Computed values

Formula, Space group, Case, Functional, Remark, Result
hexagonal KCaCO3F, P-6m2, "(11-20) slab, 7.7 Å thin film", DFT (LDA), -, electron affinity (EA) 1.81 eV
orthorhombic Tl3Zn, Imm2, -, DFT-PBEsol, -, calculated VBM–CBM gap 0.00 eV
B4N3As, Pmm2, -, DFT (LDA), -, D(E) averaged from about 0.4 eV below to about 0.4 eV above EF 0.025 states/eV per atom
trigonal Hf2Se3Te, P3m1, "S substitutional on Se (site 1 of 3), substitution level 1/12", PET-MAD-S 1.6 (machine-learned potential), doubtful: it includes the strain energy of another functional's geometry, energy of substitution -0.34 eV
cubic scandium mononitride, -, -, DFT-PBEsol, -, D(E) averaged from about 0.4 eV below to about 0.4 eV above EF 0.040 states/eV per atom; G_VRH 166.5 GPa; Young's modulus (Voigt–Reuss–Hill average) 396.7 GPa; single-crystal elastic constant C11 429.9 GPa; single-crystal elastic constant C12 106.3 GPa; single-crystal elastic constant C44 169.8 GPa
rhombohedral BaSrF4, R-3m, "(11-20) slab, 4.3 Å thin film", revTPSS, doubtful: it includes the strain energy of another functional's geometry, surface energy 0.38 J m⁻²
monoclinic Bi4Se3SCl4, Pm, -, DFT (LDA), -, electron effective mass 0.32 m_e
MoRu, P-6m2, "(11-20) surface, 5.5 Å film", DFT-PBEsol, -, D(E) averaged from about 0.2 eV below to about 0.2 eV above EF 1.158 states/eV per atom
titanium digermanide (TiGe2), -, "(001)-oriented slab, slab thickness of about 11 Å", DFT-r2SCAN, -, work function φ 4.10 eV
SnS, -, sheet, DFT-PBEsol, -, a 4.033 angstrom; cell parameter along the b axis 4.112 angstrom; average nearest-neighbor distance 2.558 angstrom; thickness between the outermost atoms 2.844 angstrom; mean S–neighbor distance (3 nearest neighbors) 2.690 angstrom
FePd, R-3m, -, DFT-PBEsol, -, average volume per atom 13.3 Å^3/atom
orthorhombic YVSi2, Pmc21, -, DFT-PBE, -, E_form -0.40 eV per atom